compound	symmetry	system	method	remark	result
CsAuBr2Cl	Cm	at 1.5 GPa	DFT (PBE)	-	volume per atom 32.5 Å³ per atom
ordered Ge0.25Si0.75	#156	-	DFT (PBE)	-	ΔH_f 0.03 eV per atom
SrReSbBi	#139	-	MACE-MPA-0 (machine-learned potential)	doubtful: it relaxed to a cell whose proportions differ from the given one's by over 8%	ΔH_f 0.02 eV per atom
LiBiPb2O6	P4/mmm	-	DFT (r2SCAN)	doubtful: so small a gap may close between the k-points	computed VBM–CBM gap 0.05 eV
ordered GeS0.5Se0.5	-	free-standing 2D crystal, both in-plane lattice constants changed by +1%	DFT (PBEsol)	doubtful	conduction-band effective mass 0.20 m_0
ordered In0.5Al0.5Te	#166	-	SevenNet-l3i5 (machine-learned potential)	-	compression modulus 32 GPa
La2MgSnO6	#123	-	DFT (PBEsol)	doubtful	m_h* (harmonic average over directions) 1.143 m_0
ordered MgS0.6Se0.2Te0.2	#44	at p = 8 GPa	DFT (PBE)	-	computed VBM–CBM gap 2.11 eV